[rev-vdW-DF2] Si₂H₆(ads) on TaSi₂(101̄2) (Si-term., 7.9 CH₃/nm² preadsorbed), in-plane cell area 1.53 nm² (remark: the surface itself rearranges; an adsorbed state may be short-lived; it may split as it lands; the layer has a lower arrangement that the search missed): maximum Si–H bond distance in the adsorbate = 1.50 Å, intra-adsorbate Si–Si bond length = 2.35 Å
[r²SCAN + harmonic transition-state theory] OsAl in Pm3̄m, No. 221, Arᵢ diffusion (remark: not checked against measurements; the small cell strains the interstitial, raising its energy; the small cell strains the saddle, raising its energy; most of the impurity would be trapped at vacancies, so a measured diffusivity would be lower): log₁₀[D(100 °C)/(m² s⁻¹)] = -13.6, log₁₀[D(400 °C)/(m² s⁻¹)] = -10.7, log₁₀[D(800 °C)/(m² s⁻¹)] = -9.4, activation energy for diffusion from the Arrhenius slope at 400 °C = 0.48 eV, log₁₀ of the diffusivity prefactor in m²/s at 400 °C = -7.1
[r²SCAN+rVV10] clean ZnS(110) in the B3 (zinc-blende) structure, etch step *SH + *SH → *S + H2S(g) (H2S forming from SH and a neighbouring SH; once the site has reacted with 2 HF), surface area of 1.22 nm² per cell (remark: not checked against measurements; a higher saddle may lie on the way; a lower path may exist; the initial surface may have a lower form; the saddle covers only a later part of the step; the saddle may be that of another motion): activation barrier from the start of the path = 1.46 eV
[r²SCAN-D4/SMD//B3LYP-D4] aqueous cleavage of the Si-O bond of Si(OH)3-OC(O)CH3 (a cluster model of deposited SiO2) by water (helped by H3PO4), associative attack at 1 molar etchant, with 3 more water molecules included explicitly (remark: this method missed its lab check; the change with temperature is unreliable): per-bond log10 TST rate (rate in s⁻¹) for 1 M etchant at T = 80 °C = 5.7, per-bond log10 TST rate (rate in s⁻¹) for 1 M etchant at T = 160 °C = 4.9
[r²SCAN + T-matrix] wurtzite ZnO in P63mc, vacancy on O's site, charge +2 (remark: not checked against measurements; the defect's scattering is probably a little low; a charged defect's resonance can depend on the cell's size; a lower structure may have been missed; this charge state may not be the stable one): ν_res, lowest resonant scattering frequency of phonons, sharp or broad, from phase shifts = 2.2 THz
[transition-state theory on r²SCAN+rVV10 with PBEsol's prefactor] lone Ta adatom at a square-microfaceted A step on Pd(111) (remark: this method missed its lab check on barriers; the adatom is metastable, as it's lower once it enters or rearranges the surface; the program warned about an electronic state; the slab's magnetism may be an artefact; the prefactor is assumed, and may be tenfold off): single-path rate of adatom descent at the step via atomic exchange at 25 °C = 3.6e+06 s⁻¹, single-path rate of adatom descent at the step via atomic exchange at 100 °C = 5.6e+07 s⁻¹, single-path rate of adatom descent at the step via atomic exchange at 250 °C = 1.3e+09 s⁻¹, single-path rate of adatom descent at the step via atomic exchange at 400 °C = 7.4e+09 s⁻¹
[rev-vdW-DF2] Mg substituting for Se in free-standing monolayer 2H-WSe₂ (remark: a lower bound, as the guest's own compounds aren't counted; not checked against measurements): neutral defect formation energy under W-rich conditions, with μ_Mg referenced to hcp Mg = 2.34 eV, neutral defect formation energy under Se-rich conditions, with μ_Mg referenced to hcp Mg = 3.08 eV
[HSE06] HfZrO₄ in Pc, No. 7, nearest-neighbor N_O–Sc_Hf pair, polar orthorhombic phase, Hf and Zr in alternate (001) planes, charge +3, spin 1/2, on the O site with 2 Hf and 1 Zr at a mean 2.11 Å, about C1 symmetry, nucleus: Sc with 6 O at 1.96 to 2.25 Å and 1 N at 2.29 Å, part of the defect, 2.29 Å from the atom with the most spin: Voronoi atomic spin population ρ = 0.011 electrons, s-projected spin magnetization within the atom's PAW sphere = -0.001 electrons, Nd↑ − Nd↓ in the atom's PAW sphere = 0.008 electrons
[PBEsol on HSE06 geometries] pseudomorphic Si0.5Ge0.5 on Si(001), Ge vacancy (charge -2; 3.5 Å into the Si0.5Ge0.5 from the interface; nearest its centre are Si at 1.2 Å, Si at 2.1 Å and Ge at 2.1 Å) in a stack (remark: atoms' shifts narrowly missed their lab check; one small model of the interface): average initial-state Ge 2p BE shift due to the defect for 2 atoms 3.8 Å from its center = -0.34 eV, initial-state Si 2p binding energy shift due to the defect, for a single atom 3.8 Å from the defect centre = -0.46 eV, average initial-state Ge 2p BE shift due to the defect for 2 atoms 3.9 Å from its center = -0.48 eV, average initial-state Si 2p BE shift due to the defect for 2 atoms 3.9 Å from its center = -0.52 eV, initial-state Si 2p binding energy shift due to the defect, for a single atom 4.0 Å from the defect centre = -0.51 eV, initial-state Si 2p binding energy shift due to the defect, for a single atom 4.4 Å from the defect centre = -0.34 eV
[r²SCAN on HSE06 geometries] HfO2 in Pca21, Ti on Hf's site next to Zr on Hf's site, charge +1, spin 1/2, about C1 symmetry, nucleus: Zr with 7 O at 2.01 to 2.51 Å, part of the defect, 4.68 Å from the atom with the most spin (remark: hardly checked against measurements for such a metal; a lower, rearranged state exists; the isotropic part is numerically unsure by about 3 MHz; the electron may be partly the host's own; the isotropic part lacks core polarization; in a test radical the isotropic part was over 25% off the all-electron value): isotropic hyperfine parameter a for zirconium-91 = 0.17 MHz
[HSE06 on r²SCAN+rVV10 geometries] a parallel bilayer of MoSi2N4 in AbBcBbA BcCaCcB stacking, at +2% biaxial strain, sites lettered from the bottom, anions in capitals (remark: not checked against measurements): calculated bandgap = 1.74 eV
[DD-PBE0 on HSE06 geometries] θ-Al2O3 in C2/m, Mg on Al's site next to Mg on Al's site, charge +1, spin 3/2, on the Al site with 4 O at a mean 1.77 Å and the Al site with 6 O at a mean 1.93 Å, about C1 symmetry, nucleus: Al with 6 O at 1.88 to 1.93 Å, 1.88 Å from the atom with the most spin: ²⁷Al nuclear quadrupole coupling constant (NQCC) = 2.06 MHz, Voronoi atomic spin population ρ = -0.006 electrons
[rev-vdW-DF2] the transition state for diffusion of O into the Ru(10-11) surface, the most weakly bound atom of an adsorbed layer of 10.6 O atoms/nm² (7 per cell), with the others left on the surface, between its most stable site on the surface and that up to 2.15 Å deep: z(O) − z(top atoms of clean surface) = -0.22 Å, shortest O–Ru distance = 1.94 Å, distance d_O–O to the nearest neighbouring O of the overlayer = 2.49 Å, Bader charge of the oxygen atom = -0.89 e
[rev-vdW-DF2] the reaction MoO2Cl2(g) + 5 N2H4(g) → MoN(s) + 7 H2(g) + 9/2 N2(g) + 2 HCl(g) + 2 H2O(g) (remark: this method missed its lab check, putting depositions too far uphill): ΔEel for the reaction = -1.69 eV, ΔG at 200 °C with each gas at 1 bar = -9.39 eV, ΔG at 300 °C with each gas at 1 bar = -10.57 eV, ΔG at 400 °C with each gas at 1 bar = -11.77 eV
[r²SCAN ΔSCF on r²SCAN+rVV10 geometries] bare anatase-phase TiO₂ (101) substrate, F atom (in ClF2; bonded to Cl; F-Cl 1.73 Å) of reacted ClF3 (split into ClF2 (on O) and F (on Ti)), areal coverage of 0.86 per square nanometer (remark: its lab check passed, but had no case like this; other products may be lower): EB(F 1s) (adsorbate-free surface E_vac = 0, calibrated to one experimental line) = 689.83 eV
[G0W0@ωB97X-D3(BJ)//ωB97X-D3(BJ)] gaseous Si2Br6, name: hexabromodisilane (remark: not checked against measurements): electron binding energy of occupied level 11, numbered downward from the highest with degenerate levels taken together = 24.5 eV, electron binding energy of occupied level 12, numbered downward from the highest with degenerate levels taken together = 25.4 eV